At the PBEsol ΔSCF on r2SCAN+rVV10 geometries level, an S atom (in CH3O3S; bonded to 3 O and C; accepting an H bond from O) of the adsorbed product of the step OH* + MeSO3H → O3SMe* + H2O on hydroxylated β-Ga2O3(010) surface with 5.8 terminal and 5.8 bridging OH groups per nm² (adsorbate coverage of 0.73 per nm²) (remark: not checked against measurements; the product may have lower forms) shows a core-level S 2p3/2 binding-energy shift (relative to S bonded to 3 O and C in gaseous MeSO3H) of -1.51 eV.

According to HISS, N replacing O in cubic Sc2O3 (space group #206) (total spin moment of 2 μB in the +3 charge state and 1 μB in the +2 charge state) (remark: one charge is never the lowest (negative U); such values missed their lab check) has a vertical emission energy if radiative (electron capture at charge +3) of 3.52 eV, a vertical photoionization energy (electron release from charge +2) of 6.50 eV, a vertical emission energy if radiative (hole capture at charge +2) of 0.16 eV and a vertical photoionization energy (hole release from charge +3) of 3.13 eV.

According to r2SCAN on HSE06 geometries, a pair made of Nb replacing Hf and Sn replacing Hf in monoclinic HfO2 (charge 0, spin 1/2, about C1 symmetry, nucleus: O with 1 Nb at 1.98 Å, 1 Hf at 2.09 Å and 1 Sn at 2.12 Å, 1.98 Å from the atom with the most spin) (remark: the sign means little, as η is near 1) has a quadrupole coupling eQVzz/h of ¹⁷O of -1.32 MHz.

At the rev-vdW-DF2 level, the reaction CoCp(CO)2* → CoCp(CO)* + CO* on Si-terminated CoSi2(111) precovered with 8.1 Cl per nm² (simulation cell of 1.49 nm² in the surface plane) (remark: the surface itself rearranges) shows a Co-C distance in the transition state (breaking bond) of 2.85 Å, a magnitude of the transition state's imaginary frequency (rigid slab) of 101 cm-1, a net Bader charge on the adsorbate in the transition state of 0.62 e and a zero-point correction to the forward barrier of -0.06 eV.

At the LAK on r2SCAN geometries level, an O atom (bonded to 4 In; 3.67 Å from the defect) at interstitial H (charge +1; as a hydroxyl; nearest metals In at 2.6 Å, In at 2.6 Å, Zn at 2.7 Å, In at 2.8 Å and In at 3.3 Å) in amorphous indium gallium zinc oxide with an atomic ratio of In:Ga:Zn = 10:1:1 (remark: such values missed their lab check; a learned potential made the glass) shows a quadrupole coupling C_Q of ¹⁷O of 1.73 MHz.

According to HSE06 on r2SCAN geometries, an In atom (bonded to 6 O; to 7 O without the defect; 2.66 Å from the defect) at an O vacancy (charge 0; the missing O was bonded to 4 In; nearest metals In at 1.6 Å, In at 1.9 Å, In at 2.0 Å, In at 2.7 Å and In at 3.6 Å) in amorphous indium gallium zinc oxide with an atomic ratio of In:Ga:Zn = 4:1:1 (remark: such values missed their lab check, which had only other elements; a learned potential made the glass) has a quadrupole coupling C_Q of ¹¹⁵In of 139 MHz.

At the r2SCAN ΔSCF on r2SCAN+rVV10 geometries level, a Si atom (bonded to H and 3 Cl, and to Al of the surface) of intact adsorbed SiHCl3 on adsorbate-free Al (111) facet (adsorbate coverage of 0.91 per nm²) (remark: its lab check passed, but had no case like this; partly dissociated, with a bond stretched by over 18%; at best metastable, as a reacted form is lower) shows a core-level Si 2p3/2 binding energy (from the Fermi level, calibrated to one measured line) of 100.93 eV.

According to r2SCAN+rVV10//rev-vdW-DF2, cleavage of Si2Cl6* into SiCl2SiCl3* + Cl* on a C54-type TiSi2(111) slab terminated by Si and pre-covered by 8.8 Cl per nm² (simulation cell of 1.36 nm² in the surface plane) (remark: the same calculation in rev-vdW-DF2 missed its lab check on clean surfaces' barriers; the surface itself rearranges; the layer rearranges into a lower form than its reference; the layer has a lower arrangement that the search missed; counts from the reactant's rearranged layer; the search may have missed a lower arrangement of the layer; may include a further rebuilding of the surface) has an activation barrier from the adsorbed reactant of 2.17 eV.

According to r2SCAN meta-GGA, an O atom (bonded to 3 In and 1 Ga; 3.30 Å from the defect) at interstitial H (charge -1; as a hydroxyl; nearest metals Ga at 2.4 Å, In at 2.7 Å, Ga at 2.8 Å, Ga at 3.0 Å and Ga at 3.0 Å) in amorphous indium gallium zinc oxide with an atomic ratio of In:Ga:Zn = 3:2:1 (remark: not checked against measurements; a learned potential made the glass; metals trap two of the electrons, and in HSE06 such forms are almost never as stable as charge +1; without the cell's charged background, about 0.2 eV higher per unit of positive charge; with the core hole its sign may differ) has an initial-state O 1s binding-energy shift (relative to its element's mean in the defect-free film) of -0.37 eV and an initial-state O 1s binding-energy shift (relative to the same atom without the defect) of 0.26 eV.

At the HSE06 hybrid DFT level, Ca on Al's site in α-Al2O3 (space group R-3c) (charge 0, spin 1/2, about C1 symmetry, nucleus: Al with 6 O at 1.80 to 2.03 Å, 1.96 Å from the atom with the most spin) (remark: the isotropic part lacks core polarization) shows a principal ²⁷Al hyperfine value (smallest in size) of -13.4 MHz, a principal ²⁷Al hyperfine value (middle in size) of -14.5 MHz and a principal ²⁷Al hyperfine value (largest in size) of -15.6 MHz.

According to r2SCAN+rVV10, a surface Ru atom (bonded to H and 9 Ru; level with the adsorbate-free surface's top heavy atom) beside intact adsorbed SiH2(NHtBu)2 on bare Ru(0001) (coverage 0.63 per nm²) (remark: at best metastable, as a reacted form is lower) has a bond length Ru-H of 2.03 Å, a shortest bond length Ru-Ru of 2.60 Å and a longest bond length Ru-Ru of 2.73 Å.

According to r2SCAN+rVV10, the reaction Y(acac)* + 2 F* → YF2(acac)(g) at the added Y atom (originally bonded to 6 F) on YF3(010) with one added YF3 unit (lateral cell area of 1.66 nm²) (remark: not checked against measurements) has a desorption energy of the etch product of 3.14 eV.

At the harmonic transition-state theory on rev-vdW-DF2 level, the reaction HCOOH* → HCO* + OH* on Rh(211) precovered with 1.7 acac per nm² (1.78 nm² cell, acac: acetylacetonate) (remark: this method missed its lab check on clean surfaces' barriers; any barrier to entering the layer is left out) shows a log10 of the reaction probability per collision from the gas (300 °C, if the layer doesn't block it) of -0.5.

According to HISS, O_C + H near the SiO2/4H-SiC interface on the (11-20) face (2.5 Å into the 4H-SiC from interface 1) (remark: one site in one model; not checked against measurements) has a passivation reaction energy (negative if exothermic) exchanging atoms with H2 molecules (Fermi level at mid-gap of 4H-SiC) of -0.79 eV.

At the PBEsol on r2SCAN geometries level, Zn interstitial in a-Ti38B25N37 (atom relaxed after insertion at the largest voids, unweighted mean over sites) (remark: the same calculation in r2SCAN missed its lab check; a learned potential made the glass; some hops end in hardly any well; single hops understate the barrier to diffusion) shows a barrier of the easiest single hop of 0.96 eV and a solution energy at the easiest hop's saddle (against bulk Zn) of 1.95 eV.

According to r2SCAN meta-GGA, cleavage on the (01-12) plane of Sc (space group P63/mmc) (remark: this method missed its lab check; a lower, probably false magnetic state was set aside; leaves out plastic flow and lattice trapping) has a Griffith mode-I fracture toughness (lowest over the crack front's directions) of 0.439 MPa m^0.5 and a Griffith mode-I fracture toughness (highest over the crack front's directions) of 0.455 MPa m^0.5.

According to PBEsol on HSE06 geometries, Pd replacing Mg in MgO (charge -1, spin 1/2, about D4h symmetry, nucleus: Mg with 6 O at 2.09 to 2.13 Å, 2.95 Å from the atom with the most spin, mean of 4 alike) (remark: the isotropic part lacks core polarization) has an isotropic ²⁵Mg hyperfine coupling a of 0.57 MHz and an axial ²⁵Mg hyperfine coupling b (A∥ = a + 2b) of -0.14 MHz.

According to DD-r2SCAN, a pair made of vanadium replacing Si and the C vacancy in 4H-SiC (C_h plus Si_h, net spin 0 μB at charge -1, 1 μB at charge -2, metastable at charge -2) has a transition level above valence band (-1/-2) of 2.83 eV and a transition level below conduction band (-1/-2) of 0.67 eV.

At the r2SCAN+rVV10 level, CF2 on hydroxylated monoclinic ZrO2(001) with 7.5 bridging OH per nm² (coverage 0.93 per nm², reacted: split into CF (on O and Zr) and F (on Zr), 1 C-F bond opened) (remark: not checked against measurements; other products may be lower) shows a reactive adsorption energy from the gas (negative if exothermic) of -2.93 eV.

At the HSE06 on r2SCAN geometries level, a Zn atom (bonded to 4 O at 1.98 to 2.03 Å) in amorphous Ga-Zn oxide (Ga:Zn = 5:1) (defect-free, quenched sample 3) (remark: such values missed their lab check; a learned potential made the glass) shows a quadrupole coupling C_Q of ⁶⁷Zn of 19.7 MHz.

At the rev-vdW-DF2 level, SiHI2 adsorbed on Ni-terminated δ-Ni2Si(100) (axes b < a < c) precovered with 5.7 I per nm² (simulation cell of 1.05 nm² in the surface plane) (remark: this method missed its lab check on clean surfaces; an adsorbed state may be short-lived) shows a change in adsorption energy from the clean surface (positive if weaker) of 1.37 eV.

At the r2SCAN meta-GGA level, a pair made of Al replacing Si and the O vacancy in α-quartz SiO2 (M_tot = 0 μ_B at q = +1, M_tot = 1 μ_B at q = 0, metastable state at q = +1) (remark: it has rearranged away from the named sites; one charge is never the lowest (negative U); other motions may carry the capture; the carrier changes its orbital on the way; one vibration describes it poorly; such barriers missed their lab check, and real ones can be far lower) shows a Marcus capture barrier (electron capture at charge +1) of 0.09 eV.

According to GGA-PBEsol, the band of the Hf-O stretch of OH bonded to Hf and La (one mode per cell) at the reacting site after the step O-H* + O-HfCl3* → (O)2HfCl2* + HCl (earlier: HfCl4 binds at O-H and loses Cl as HCl) on hydroxylated hexagonal La2O3(0001), with 10.0 OH per nm² (1.2 nm² cell) (remark: one of several forms of this termination; the product may have lower forms) has a mean length of the stretching bonds of 2.114 Å.

At the r2SCAN+rVV10 level, a thin-film GaN(0001) capacitor (wurtzite phase, NiO2-terminated LaNiO3(001) electrodes, short-circuited) (8 cation planes thick, cubic perovskite LaNiO3 strained to fit the film, single domain, planes counted from the interface that the polarization points away from) (remark: not checked against measurements; an electrode reconstructed; an interface reacted) shows an out-of-plane polar cation-anion offset in cation plane 7 of 0.64 Å and an out-of-plane polar cation-anion offset in cation plane 8 of 0.65 Å.